Simulation summary

DFT (LDA) predicts that wurtzite ZnO with Cd on 25% of the cation sites ((0001) film at 0% biaxial strain, one quasi-random Zn36Cd12O48 cell) (remark: not checked against measurements; the gap is narrow, which makes responses unsure) has a longitudinal sound speed along c at open circuit of 5.90 km/s. DFT (LDA) predicts that wurtzite GaN with 8.33% Mg and 8.33% Si on the cation sublattice ((0001)-oriented film at +2% biaxial strain, single Ga₄₀Mg₄Si₄N₄₈ special quasirandom structure) (remark: not checked against measurements) has a longitudinal sound speed along c at open circuit of 7.95 km/s.